Simulation summary

compound; symmetry; functional; result; experiment
C9H6F3NOS; P21, No. 4; r2SCAN+rVV10; "shear modulus 5.2 GPa; Young's modulus 13.5 GPa; Poisson ratio 0.30; density 1.70 g/cm³; hydrostatic bulk modulus 11.2 GPa; universal anisotropy index 2.4"; -
layered perovskite K2MnF4; -; r2SCAN+U; distance to the next valence band of its spin 0.16 eV; -
NaTl2CuF8; P-1, No. 2; r2SCAN+U; "states at the Fermi level per eV per atom of its element (Tl 6s) 0.32; states at the Fermi level per eV per atom of its element (Tl 6p) 0.025; states at the Fermi level per eV per atom of its element (Cu 3d) 0.13; states at the Fermi level per eV per atom of its element (F 2p) 0.051"; -
FeSe2; Cmce; r2SCAN+rVV10; "field gradient Vzz (Fe) 7.39 ×10²¹ V/m²; field gradient's asymmetry (Fe) 0.14; field gradient Vzz (Se) 6.04 ×10²¹ V/m²; field gradient's asymmetry (Se) 0.89"; -
Sr3InP3; Pnma, No. 62; r2SCAN+rVV10; "shear modulus 28.4 GPa; Young's modulus 70.5 GPa; Poisson ratio 0.24; density 4.08 g/cm³; hydrostatic bulk modulus 44.9 GPa; universal anisotropy index 0.25"; density = 4.06 g/cm³ (orthorhombic, X-ray density)
BiBS3O12; C2/c; r2SCAN; mean electron effective mass 5.00 electron masses; -
La3Ni4Ga7; C2/m, No. 12; r2SCAN; "colour CIELAB (L*) 80; colour CIELAB (a*) 2; colour CIELAB (b*) 4; colour CIELAB (C*) 5"; -
La2Ir3AuSb4; P-4m2; r2SCAN; "electrons per atom (filled shells, La 5d) 2.2; band centre from the Fermi level (filled shells, La 5d) -2.59 eV; electrons per atom (filled shells, La 4f) 0.2; band centre from the Fermi level (filled shells, La 4f) -1.67 eV; electrons per atom (filled shells, Ir 5d) 8.2; band centre from the Fermi level (filled shells, Ir 5d) -2.80 eV"; -